Computed values

Task: estimate the PBEsol+DMFT result for L12 Fe3Ga.
Answer: largest persistent d-electron local moment in the paramagnet 1.652 μ_B and maximum short-time (τ = 0) d-shell moment 2.257 μ_B

Task: estimate the LDA result for the Va_V^0 defect (next to 1 S and 5 Se) in WVS2Se2 (space group P1, No. 1) (24-atom cell, from the pure elements) (remark: doubtful: it includes the strain energy of another functional's geometry).
Answer: defect formation energy 4.40 eV

Task: estimate the r²SCAN+rVV10 result for the Vac_Ni^0 defect (next to 4 Al, 4 Cu and 4 Ni) in Ni3CuAl2 (space group Cmmm, No. 65) (36-atom cell).
Answer: density of states within about 0.4 eV of the Fermi energy 0.454 states/eV per atom

Task: estimate the HSE result for TiSi2 (space group P3212, No. 153).
Answer: density of states within about 0.4 eV of the Fermi energy 0.311 states/eV per atom

Q: What does revPBE0 give for In2PbMnCl6 (space group R-3)?
A: The theoretical largest energy gap near the Fermi level is 4.258 eV, the theoretical highest occupied to lowest unoccupied eigenvalue gap is 4.258 eV and the largest atomic spin magnetic moment is 4.570 μ_B.

Q: What does HSE06+D3 give for a two-dimensional structure of CdAt2 (space group R-3m, No. 166) (1 layer)?
A: The theoretical E_gap is 2.83 eV.

Q: What does HSE give for the (11-20) surface plane of Mo2C (space group R-3m, No. 166) (5.9 Å film)?
A: The density of states within about 0.2 eV of the Fermi energy is 0.475 states/eV per atom.

Q: What does r²SCAN+D3(BJ)-ATM+SOC give for Ru4Zn23In (space group Cmmm, No. 65)?
A: The density of states within about 0.4 eV of the Fermi energy is 0.349 states/eV per atom.

Task: estimate the optB88-vdW result for Ta2Mo2S3Se5 (space group P3m1).
Answer: density of states within about 0.4 eV of the Fermi energy 0.380 states/eV per atom

Task: estimate the MACE-MPA-0 (machine-learned potential) result for the (100) surface plane of barite (BaSO4) (8.8 Å film).
Answer: E_surf 0.55 J/m²

Task: estimate the MACE-MPA-0 (machine-learned potential) result for the Vac_Fe^0 defect in C15 YbFe2 (24-atom cell, Yb-rich).
Answer: defect formation energy 1.07 eV

Task: estimate the HSE result for the Bi_Cd defect in Cd2Sn2PSb3 (space group C2, No. 5) (12.5% Bi).
Answer: theoretical highest occupied to lowest unoccupied eigenvalue gap 0.000 eV

Q: What does GGA-PBEsol give for the (100) surface plane of MgTl2SiTe4 (space group I-42m, No. 121) (4.2 Å film)?
A: The electron affinity (EA) is 4.22 eV.

Task: estimate the PET-OMat-S (machine-learned potential) result for VNi (space group P4/nmm, No. 129).
Answer: arithmetic mean of the Voigt and Reuss shear moduli 66.22 GPa, E_Hill 178.8 GPa, single-crystal elastic constant C11 245.6 GPa, single-crystal elastic constant C12 207.1 GPa, single-crystal elastic constant C13 145.8 GPa and single-crystal elastic constant C33 297.8 GPa

Task: estimate the r²SCAN+D3(BJ) result for a neutral Ga-on-In antisite (site 1 of 4) in In4Ga2Se5S (space group P3m1) (36-atom cell, from the pure elements).
Answer: defect formation energy -0.03 eV

Task: estimate the r²SCAN result for a film, in (10-11) orientation, of Co2PdNi2 (about 9 Å thick (on the ordered crystal's own axes), with Pt for the outermost Pd).
Answer: magnetic moment per atom 1.11 μ_B/atom

Task: estimate the GGA-PBEsol result for the (11-20) surface of IrCo4Ni2 (space group R3m) (6.3 Å film).
Answer: magnetic moment per atom 1.22 μ_B/atom

Task: estimate the r²SCAN+D3(BJ)-ATM result for the Ag_Se^0 defect in Ba2Ag2SeTeF2 (space group P4mm, No. 99) (32-atom cell).
Answer: largest atomic spin magnetic moment 0.069 μ_B

Task: estimate the MACE-MPA-0 (machine-learned potential) result for the Cu_i^0 defect in CsAcSSe (space group R3m, No. 160) (28-atom cell, from the pure elements).
Answer: defect formation energy 1.15 eV

Task: estimate the GGA-PBEsol result for the Ni_i^0 defect in KNiRhCl6 (space group P312, No. 149) (27-atom cell).
Answer: theoretical largest energy gap near the Fermi level 0.225 eV and theoretical highest occupied to lowest unoccupied eigenvalue gap 0.140 eV

Task: estimate the r²SCAN+SOC result for Li2TlCl3 (space group Immm, No. 71).
Answer: hole effective mass mh* harmonically averaged over directions 0.842 m₀

Q: What does HSE give for BaMgS2 (space group Pmmn, No. 59)?
A: The atomic volume is 25.4 Å^3/atom.

Task: estimate the GGA-PBEsol result for La3Zn2 (space group I4/mmm).
Answer: atomic volume 26.8 Å^3/atom

Task: estimate the PET-OMat-S (machine-learned potential) result for the Vac_Ge^0 defect (site 4 of 4) in Ge2Si (space group C2, No. 5) (24-atom cell, Si-rich).
Answer: defect formation energy 2.37 eV

Q: What does rev-vdW-DF2 give for a two-dimensional structure of ordered In0.5Ga0.5S (space group P63mc, No. 186) (3 layers) (remark: doubtful)?
A: The ionization energy is 6.50 eV.

Q: What does HSE give for a sheet of GaSF (remark: doubtful)?
A: The electron affinity (EA) is 3.18 eV.

Task: estimate the rev-vdW-DF2 result for the Vac_Si^0 defect (9-fold site) in TaReSi (space group P31m, No. 157) (27-atom cell, from the pure elements) (remark: doubtful: it includes the strain energy of another functional's geometry).
Answer: defect formation energy 1.44 eV

Task: estimate the r²SCAN result for the (11-20) surface plane of Co3Ag (space group P-6m2, No. 187) (7.7 Å film).
Answer: vacuum work function 4.35 eV

Task: estimate the GGA-PBEsol result for the (10-10) surface of Ag3ZnAl6 (space group P-3m1) (7.6 Å film).
Answer: mean nearest-neighbor separation 2.624 Å, distance between the top and bottom atomic planes of the slab 6.624 Å and shortest interatomic distance 2.595 Å

Task: estimate the LDA result for a (110) film of IrCoCuAl (about 8 Å thick, with Ga for the outermost Al).
Answer: density of states within about 0.2 eV of the Fermi energy 1.151 states/eV per atom, spin polarization near the Fermi level -59.91 % and largest atomic spin magnetic moment 1.370 μ_B

Task: estimate the GGA-PBEsol result for ZrAu2 (space group I4/mmm).
Answer: density of states within about 0.2 eV of the Fermi energy 0.541 states/eV per atom and Fermi velocity averaged over the Fermi surface 2.481 10⁵ m/s

Q: What does r²SCAN give for the Au_Co defect in D019 WCo3 (1 in 18)?
A: The unit-cell edge length a is 5.098 Å, the c lattice constant is 4.168 Å, the average of the 12 shortest interatomic distances from the doping site is 2.610 Å and the lattice volume change on a per-atom basis is 3.004 %.